Computed values

RPBE predicts that a film with its surfaces parallel to the (0001) planes of Ag (thickness ≈ 7 Å, Ni substituted for the outermost Ag) has a density of states within about 0.2 eV of the Fermi level of 2.335 states/eV per atom, a spin polarisation near the Fermi level of -83.84 % and a largest spin moment on one atom of 0.697 μB. DFT (PBEsol) predicts that rhombohedral Br1 Zr1 (R3̄m) (remark: doubtful) has a density of states within about 0.2 eV of the Fermi level of 0.204 states/eV per atom. vdW-DF2 gives the (110) surface of Heusler MnCo2Si (Fm-3m) (7.9 Å film) a density of states within about 0.2 eV of the Fermi level of 0.670 states/eV per atom, a spin polarisation near the Fermi level of 14.63 % and a largest spin moment on one atom of 3.524 μB. DFT (PBEsol) predicts that a sheet of FeC2N2S2 (C2/m) (1 layer) has a density of states within about 0.2 eV of the Fermi level of 0.438 states/eV per atom, a spin polarisation near the Fermi level of -97.84 % and a largest spin moment on one atom of 3.459 μB. PBE+D3(BJ) gives a sheet of NbSnS4 (P2/m) (2 layers) a density of states within about 0.2 eV of the Fermi level of 0.435 states/eV per atom. DFT (PBEsol) predicts that the hexagonal Al1 Co1 N2 Ti4(112̄0) surface (P6̄m2) (d_slab = 5.9 Å) has a density of states within about 0.2 eV of the Fermi level of 0.707 states/eV per atom, a spin polarisation near the Fermi level of -8.81 % and a largest spin moment on one atom of 0.787 μB. rev-vdW-DF2 predicts that orthorhombic Ge2 Nb1 Si2 Ti1 (F222) has a density of states within about 0.2 eV of the Fermi level of 0.276 states/eV per atom. rev-vdW-DF2 gives a 2D slab of trigonal Bi1 C2 V1 (P3m1) (1-layer) a density of states within about 0.2 eV of the Fermi level of 0.520 states/eV per atom. DFT (PBE) predicts that orthorhombic Pd1 Pt1 Si2 (Pmc2₁) has a density of states within about 0.2 eV of the Fermi level of 0.239 states/eV per atom. DFT (PBEsol) predicts that rhombohedral As3 Sn4 (R3̄m) (remark: doubtful) has a density of states within about 0.2 eV of the Fermi level of 0.351 states/eV per atom. r2SCAN meta-GGA predicts that the tetragonal Co1 Mn1 Sc1 Ta1(110) surface (P4mm) (d_slab = 6.5 Å) (remark: doubtful) has a density of states within about 0.2 eV of the Fermi level of 1.216 states/eV per atom. DFT (PBEsol) predicts that monoclinic Ag5 Li2 (C2/m) has a density of states within about 0.2 eV of the Fermi level of 0.293 states/eV per atom. r2SCAN meta-GGA predicts that bcc Nb has a density of states within about 0.2 eV of the Fermi level of 1.460 states/eV per atom and a mean Fermi velocity of 5.821 10⁵ m/s. DFT (PBE) predicts that the (0001) surface of rhombohedral Sb (R-3m) (14.7 Å film) has a density of states within about 0.2 eV of the Fermi level of 0.104 states/eV per atom. DFT (PBE) gives the hexagonal S4 Ti3(0001) surface (P6₃/m) (d_slab = 8.4 Å) a density of states within about 0.2 eV of the Fermi level of 0.772 states/eV per atom. r2SCAN meta-GGA gives the rock-salt InSe(110) surface (Fm3̄m) (d_slab = 4.2 Å) a density of states within about 0.2 eV of the Fermi level of 0.442 states/eV per atom.